1. amorphous InGaZnO4 of low density (5.24 g/cm³), O atom (bonded to 1 In, 1 Ga and 1 Zn; 2.86 Å from the defect) at an O vacancy holding two H (charge 0; as two H on metals; the missing O was bonded to 2 Ga and 2 Zn; nearest metals Ga at 1.8 Å, Zn at 2.1 Å, Ga at 2.7 Å, Zn at 2.7 Å and Zn at 3.6 Å): LAK on r2SCAN geometries (remark: such values missed their lab check; a learned potential made the glass; includes a lasting rearrangement of the glass; the sign means little, as η is near 1) C_Q (e²qQ/h) of ¹⁷O -3.59 MHz